Simulation summary

| Formula | Symmetry | Case | Method | Remark | Workfunction [eV] |
|---|---|---|---|---|---|
| Mg3Pd2In(110) surface | P4/mmm, no. 123 | 8.7 Å film | r2SCAN+SOC | - | 4.04 |
| TaNiP(100) surface | Pnma, no. 62 | 9.1 Å film | PBEsol | - | 4.98 |
| Ag2Te2S(010) surface | C2/m, no. 12 | 8.5 Å film | r2SCAN | - | 5.19 |
| Zr2Se(11-20) surface | P6_3/mmc, no. 194 | 5.2 Å film | HSE06 | - | 3.55 |
| WRh8 | - | (110)-oriented film, about 11 Å thick ({100} on the underlying cubic axes), with Co for the outermost Rh | r2SCAN | - | 4.14 |
| 211 MAX phase Ta2AlC(11-20) surface | - | 6.1 Å film | PBEsol | - | 3.85 |
| CoPtSe4 | - | nanosheet | PBEsol | - | 5.44 |
| MgRhIn2(001) surface | Cmcm, no. 63 | 12.6 Å film | PBEsol | - | 3.89 |
| LaSnO(100) surface | P4/nmm, no. 129 | 8.1 Å film | HSEsol | - | 1.97 |
| Ti4CSb2(001) surface | I4/mmm, no. 139 | 7.0 Å film | r2SCAN+SOC | - | 3.59 |
| Ba2SrCa(110) surface | P4mm, no. 99 | 6.8 Å film | HISS+SOC | - | 2.35 |
| CrFeCoGa(110) surface | F-43m, no. 216 | 4.0 Å film | vdW-DF | doubtful | 4.54 |
| SrIr2Si2(100) surface | I4/mmm, no. 139 | 12.3 Å film | LDA | - | 4.25 |
| VFe2Pt2 | - | (001)-oriented film, about 8 Å thick ({110} on the underlying tetragonal axes) | PBEsol | doubtful | 4.81 |
| Mg4AgCu(100) surface | I422, no. 97 | 9.7 Å film | r2SCAN+rVV10 | - | 3.59 |
| RuCoNiAl | I-4m2 | (100) surface, 7.2 Å film | PBEsol | - | 4.68 |
| TaMnPt2(100) surface | I4/mmm, no. 139 | 5.8 Å film | HSE03 | - | 4.60 |
| Mg3Zn2In | - | (110)-oriented film, about 9 Å thick (on the ordered crystal's own axes), with Ca for the outermost Mg | r2SCAN | - | 3.05 |
| Co3Ni8(100) surface | C2/m, no. 12 | 7.5 Å film | HSEsol | - | 4.18 |
| AuCoS2(11-20) surface | P6_3/mmc, no. 194 | 5.0 Å film | r2SCAN+rVV10 | - | 5.51 |
| HfNi2Te3 | C2/m | (001) surface, 21.3 Å film | PBEsol | - | 4.63 |
| Y5AuTe4 | - | (001) film, about 9 Å thick (on the ordered crystal's own axes) | HSE06 | - | 3.08 |
| Ba8Ca(100) surface | I4/mmm, no. 139 | 12.8 Å film | HISS | - | 2.31 |
| BaCaAs2(11-20) surface | P-6m2, no. 187 | 14.2 Å film | rev-vdW-DF2 | doubtful | 2.77 |